According to DFT (LDA), P42/nmc Hf$_{0.75}$Zr$_{0.25}$O$_{2}$ containing 1.56% uncompensated V_O per O site (zero stress, one Hf$_{24}$Zr$_{8}$O$_{63}$ special quasirandom structure (SQS)) (remark: not checked against measurements) has an average ion-clamped dielectric constant ε$_{∞}$ of 5.53.
At the DFT-r2SCAN level, a Zn atom (neighbours O at 1.98, 2.00, 2.03 and 2.06 Å; nearest metal Zn at 2.81 Å; 2.42 Å from the defect) at interstitial H (charge +1; as a hydroxyl; nearest metals Zn at 2.4 Å, Zn at 2.4 Å, Zn at 2.4 Å, In at 2.5 Å and In at 2.7 Å) in amorphous In-Zn oxide (In:Zn = 1:3) (remark: such values missed their lab check; a learned potential made the glass) shows a ⁶⁷Zn quadrupolar coupling constant C_Q of 21.0 MHz and an EFG asymmetry parameter η of 0.02.
According to HSE06 on r2SCAN geometries, a Zn atom (bonded to 4 O; 3.06 Å from the defect) at interstitial H (charge +1; as a hydroxyl; nearest metals Zn at 2.5 Å, Zn at 2.6 Å, In at 2.7 Å, In at 2.8 Å and Ga at 2.9 Å) in a-InGaZnO (In:Ga:Zn = 1:1:2) (remark: such values missed their lab check; a learned potential made the glass; includes a lasting rearrangement of the glass) has a ⁶⁷Zn quadrupolar coupling constant C_Q of 21.4 MHz.
According to ωB97M-V//ωB97X-D3(BJ), the gas-phase dissociation HfCpH2 → HfH2 + Cp (remark: not checked against measurements; spin-contaminated) has a D_0 of 4.76 eV.
According to LC-ωPBE-D3(BJ)/SMD//B3LYP-D4 with no outer waters, the aqueous equilibrium [Co(H2O)6]²⁺ + HO2⁻ ⇌ [Co(HO2)(H2O)5]⁺ + H2O (ligand, in any protonation state: peroxide) (remark: the same calculation in ωB97M-V/SMD missed its lab check; the method's mean absolute error on like measurements is 8.8 log units) has a common logarithm of the equilibrium binding constant at 25 °C of 11.1.
According to optB88-vdW//rev-vdW-DF2, the (101) surface of PtSi in Pnma (outer planes as cut: Si/Si/Pt/Pt at depths of 0.0/0.7/0.8/0.9 Å, axes: 5.7 × 3.6 × 6.0 Å) (remark: not checked against measurements) has a surface energy per unit area of 1.36 J/m2.
At the HSE06-D3(BJ)//r2SCAN+rVV10 level, the reaction O-H* + HfCpCl3 → O-Hf(C5H5)Cl2* + HCl (HfCpCl3 = trichloro(cyclopentadienyl)hafnium) at a full inhibitor layer of bis(dimethylamino)dimethylsilane (bound by SiMe2(NMe2)2 + H* → SiC4H12N* + C2H7N; 1.7 per nm²), less one molecule per cell, on amorphous HfO2 with 6.7 OH per nm² (1.19 nm² cell) (remark: not checked against measurements; from a constrained structure, not a true saddle; one patch of a glass that a learned potential made) shows an E$_{TS}$ relative to the separated reactants of -1.08 eV, an activation barrier from the adsorbed state of 0.55 eV and a TS energy on the inhibited surface relative to that on the uninhibited surface, each at its best site of 0.33 eV.
At the r2SCAN+rVV10 level, a surface Rh atom (bonded to 9 Rh, and to Zn of the adsorbate; level with the adsorbate-free surface's top heavy atom; one of 3 alike) beside reacted ZnMe2 (split into CH3Zn (on Rh) and CH3 (on Rh)) on adsorbate-free Rh (111) facet (at a coverage of 1.01/nm²) (remark: other products may be lower) shows a lower end of the Rh–Rh bond-length range of 2.65 Å, a largest bonded Rh–Rh distance of 2.72 Å and a Rh–Zn(ads) bond length of 2.59 Å.
According to transition-state theory on r2SCAN+rVV10, the reaction O-H* + SiMe3Cl + H2O → O-SiMe3* + HCl + H2O (first ligand exchange) on α-cristobalite SiO$_{2}$(101) surface with a single-silanol density of 4.9 nm⁻² (1.63 nm² simulation cell) (remark: this method missed its lab check on barriers) has a log10 of the surface reaction rate constant in s⁻¹, starting from the adsorbed state, at 100 °C of -4.5, a log10 of the surface reaction rate constant in s⁻¹, starting from the adsorbed state, at 200 °C of -1.3, a log10 of the surface reaction rate constant in s⁻¹, starting from the adsorbed state, at 300 °C of 0.8 and a log10 of the surface reaction rate constant in s⁻¹, starting from the adsorbed state, at 400 °C of 2.3.
According to r2SCAN+rVV10, wurtzite-structure GaN containing 25 at.% calcium and 25 at.% silicon relative to total cations (fully relaxed, single Ga$_{24}$Ca$_{12}$Si$_{12}$N$_{48}$ SQS, single domain) (remark: not checked against measurements) has an elastic stiffness C$_{11}$ of 242 GPa, an elastic stiffness C$_{12}$ of 121 GPa, an elastic stiffness C$_{13}$ of 106 GPa, an elastic stiffness C$_{33}$ of 257 GPa and an elastic stiffness C$_{44}$ of 76 GPa.
According to HSE06+rVV10 on r2SCAN+rVV10 geometries, one Mn atom on suspended graphene with a C mono-vacancy under 6% tensile biaxial strain (remark: the same calculation in r2SCAN+rVV10 missed its lab check) has a binding energy at the most stable site, relative to the free atom (positive = bound) of 6.03 eV, a transition-state energy for penetration relative to the free atom of -5.22 eV, a ΔE$_{min}$ (ref. adatom on pristine sheet) of -5.49 eV and an energy of the penetration transition state referenced to the adatom on the pristine sheet of -4.68 eV.
According to scalar-relativistic r2SCAN, an isolated pair of neutral Ca and Ni atoms (lowest electronic state found, positive if the Ni end is positive) has a net electric dipole at a pair distance of 1.8 Å of -4.43 D and a net electric dipole at a pair distance of 2 Å of -4.57 D.
At the ωB97M-V//ωB97X-D3(BJ) level, the gas-phase dissociation SeOBr2⁺ → SeOBr + Br⁺ (remark: not checked against measurements) shows a dissociation energy (T = 0 K) of 2.92 eV.
At the optB88-vdW//rev-vdW-DF2 level, *BCl$_{3}$ → *BCl$_{2}$ + *Cl over W(110) (remark: the same calculation in rev-vdW-DF2 missed its lab check) shows a forward barrier E$_{a}$,fwd, referenced to the adsorbed reactant of 0.11 eV and an apparent activation energy relative to the gas-phase reactant of -1.89 eV.
According to RPBE, AlN in P63mc (wurtzite structure, in uniaxial strain normal to (10-10), lateral lattice held) (remark: not checked against measurements) has an ideal strength with lateral strains fixed at zero (first peak in true stress) of 39.7 GPa and a nominal tensile strain at the stress maximum of 17.2 %.
According to r2SCAN+rVV10, a Cl atom (bonded to 3 Mo of the surface) of reacted SiMe3Cl (split into C3H9Si (on O) and Cl (on Mo)) on (110) surface of molybdenum with a 2×1 superstructure of oxygen in threefold hollows at half-monolayer coverage (at a coverage of 0.89/nm²) (remark: other products may be lower) has a closest Cl–Mo contact distance to the surface of 2.48 Å, a maximum bond length r$_{max}$(Cl–Mo_surf) of 2.67 Å and a vertical position with respect to the top non-H surface atom prior to adsorption of 0.8 Å.
At the r2SCAN+rVV10 level, the reaction Zr(PMe3)* + PMe3(g) → Zr(PMe3)2* at a top Zr atom (originally bonded to 6 F) on β-ZrF$_{4}$ (100) surface (in-plane supercell area: 1.54 nm2) (remark: not checked against measurements; a state may be metastable) shows a ΔE of ligand uptake of -0.50 eV.
According to r2SCAN+rVV10//rev-vdW-DF2, the reaction Rh(acac)(CO)2* + H* → Rh(CO)2* + Hacac* on Al/Rh-terminated RhAl(110) (Hacac: acetylacetone (enol), acac: acetylacetonate) (remark: the same calculation in rev-vdW-DF2 missed its lab check; the saddle is only one stage's, and another may be higher; DFT didn't follow the whole path) has a transition-state energy relative to the separately adsorbed reactants of 1.58 eV.
At the HSE06 (relaxed in HSE06) level, O-vacancy defect in a-In-Ga-Zn-O of metal composition In:Ga:Zn = 5:1:3 (atomic) (168-atom cell, configuration 5, Fermi energy at the conduction band edge, ½O$_{2}$ reference) (remark: a learned potential made the glass; not checked against measurements) shows a ΔE$_{f}$(min) + ΔE$_{m}$(long-range) for charge state +2 of 2.94 eV.
According to transition-state theory on r2SCAN+rVV10 (no better than guessing on published processes), the initial uptake of (ethylcyclopentadienyl)(pyrrolyl)ruthenium with no inhibitor on bare C54-TiSi2(001) versus amorphous SiO2 with 4.1 OH per nm² (precursor at 10 Pa) (remark: this method missed its lab check on sticking probabilities; first steps on ideal surfaces, not a film's selectivity; one patch of a glass that a learned potential made; the limits are for a further step that takes 1 s or no time; the slab has a lower form; this approach missed its lab check on selectivity; uptake on SiO2 is rough; uptake on TiSi2(001) may be too high) has a lower bound on log₁₀(r_TiSi$_{2}$(001)/r_SiO$_{2}$) at 150 °C of 0.0 and an upper limit of the common logarithm of the ratio of the uptake rate on the (001) surface of TiSi$_{2}$ to that on SiO$_{2}$ at 150 °C of 7.1.
At the DFT-PBEsol level, S at the coincidence interface of Mo(001) with TiN(001) (one solute atom per 0.79 nm², matched at 8:9 surface cells, rotated by 45°, TiN strained by -0.7% and -0.7%) (remark: the same calculation in r2SCAN missed its lab check; an idealized interface, with no sites tried inside the TiN) shows a ΔW$_{sep}$ per solute atom (Rice-Wang), solute on the TiN fracture surface, negative for embrittlement of 0.84 eV.
At the HISS level, a regular Si-O bond near the interface of SiO2 on the polar faces of GaN (1.3 Å into the amorphous SiO2 from interface 1, the Ga face, (0001), of GaN against SiO2, total charge 0, reaction: Si-O + H2O → Si-OH + H-O) (remark: one path at one site in one model; an end point may not be fully relaxed; the path dips below its end; the products have a lower arrangement; not checked against measurements) shows a final-state energy relative to the isolated neutral site and gas-phase H$_{2}$O of -1.17 eV.
According to rev-vdW-DF2, AlBrI$_{2}$_ads → AlI$_{2}$_ads + Br_ads on aluminum-terminated Al$_{3}$Ti(110) (remark: this method missed its lab check) has a forward barrier E$_{a}$,fwd, referenced to the adsorbed reactant of 0.09 eV and an apparent activation energy relative to the gas-phase reactant of -2.28 eV.
According to RPBE//r2SCAN+rVV10, the removal of one surface atom as H2O(g) on wurtzite ZnO(0001) surface, pre-fluorinated with 5.6 bridging F per nm², onto which 1.8 HF per nm² have been adsorbed (in-plane supercell area: 1.08 nm2) (remark: not checked against measurements; a rebuilt layer, which a real surface needn't reach; an upper bound; the polar slab has an unscreened field) has a removal energy at the easiest site found, with any ligands taken from the surface of 1.49 eV.
At the r2SCAN on r2SCAN+rVV10 geometries level, a Cl atom (bonded to Ta, and to Cu of the surface; one of 4 alike) of intact adsorbed TaCl5 on adsorbate-free Cu (111) facet (at a coverage of 1.14/nm²) shows a Bader effective charge of chlorine in the ground state of -0.57 e, a final-state partial charge on Cl from Bader analysis, including the charge of the core hole of -0.03 e, an adsorbate Bader electron gain in the core-hole state (overstates charge transfer) of 0.70 and a max–min spread in initial-state Cl 2p3/2 chemical shifts among like atoms of 0.21 eV.
At the scalar-relativistic MP2 level, a pair of neutral C and Tc atoms in vacuum (for the lowest-energy unrestricted determinant found) (remark: unlike r2SCAN's) shows an excess of α over β electrons at an interatomic distance of 1.3 Å of 1 and an excess of α over β electrons at an interatomic distance of 1.4 Å of 1.
According to transition-state theory on HSE06-D3(BJ)//r2SCAN+rVV10, the reaction Si-H* + Mo(NMe2)4 → Si-Mo(NMe2)3* + HNMe2 (Mo(NMe2)4 = tetrakis(dimethylamido)molybdenum) on Si(100)-(2×1):H with one H per dimer atom (A = 1.18 nm², P = 10 Pa) (remark: r2SCAN+rVV10 missed its lab check on sticking probabilities; a higher saddle may lie on the way; an electron probably moves on adsorption) has a base-10 logarithm of the per-site net rate in s⁻¹ at 150 °C, assuming no competing reactions of 0.3, a base-10 logarithm of the per-site net rate in s⁻¹ at 250 °C, assuming no competing reactions of 0.0, a base-10 logarithm of the per-site net rate in s⁻¹ at 350 °C, assuming no competing reactions of -0.1 and a base-10 logarithm of the per-site net rate in s⁻¹ at 450 °C, assuming no competing reactions of -0.2.
At the harmonic transition-state theory on rev-vdW-DF2 level, the reaction CH2C* → CH2* + C* on Si-terminated TaSi2(10-12) (remark: this method missed its lab check on barriers; the surface itself rearranges) shows a log10 of the backward rate constant in site⁻¹ s⁻¹ at 300 °C and unit coverages of 8.1.
According to DFT-HSE06, Ge on La's site in hexagonal La2O3 in P-3m1 has a Ge–O nearest-neighbour bond length for charge +1 of 1.76 Å, an off-center displacement of Ge (charge state +1) of 0.77 Å, a Ge–O nearest-neighbour bond length for charge -1 of 1.97 Å and an off-center displacement of Ge (charge state -1) of 0.09 Å.
At the RPBE on rescaled r2SCAN geometries level, (0001) cleavage with H occupying interstitial sites on the fracture plane in Ru (ruthenium metal) in P6$_{3}$/mmc (H coverage of the plane 31.58 atoms nm⁻² or 2 per primitive 1×1 cell, no net cell charge, cleavage through a 2.13 Å interlayer gap) shows a change in relaxed cleavage energy per hydrogen atom (energy of segregation from the crystal to the cleaved surface, negative means embrittlement) of -0.89 eV and a relative change in relaxed work of separation with respect to the pure crystal of -92.0 %.
According to r2SCAN+rVV10, wurtzite-structure AlN containing 8.33 at.% strontium and 8.33 at.% hafnium relative to total cations (fully relaxed, single Al$_{40}$Sr$_{4}$Hf$_{4}$N$_{48}$ SQS, single domain) has a clamped-ion e33 of -0.49 C/m², a relaxed-ion minus clamped-ion piezoelectric constant e33 of 1.97 C/m² and a clamped-ion elastic stiffness constant c33 of 419 GPa.
At the ωB97M-V/SMD//B3LYP-D4 with no outer waters and a literature proton hydration energy level, the formation of neutral [VOCl(OH)(H$_{2}$O)$_{2}$] plus H$_{2}$O and H⁺ from the [VOCl(H$_{2}$O)$_{4}$]⁺ cation in water (remark: this method missed its lab check; the method's mean absolute error on like measurements is 4.1 log units) shows a −log K$_{a}$ at 25 °C of -0.1 and a standard molar Gibbs energy of reaction at 25 °C of -0.6 kJ/mol.